First-principles data

compound  system  theory  remark  energy relative to the bulk rock salt (Fm-3m) phase and free H2O at 0 K [meV per cation]
a free-standing (210) film of 16 cation layers cut from rock salt (Fm-3m) MgO  2×1 cell, with 2 H2O taken up on each face per 39 Å² cell  r2SCAN+rVV10  not checked against measurements  51.3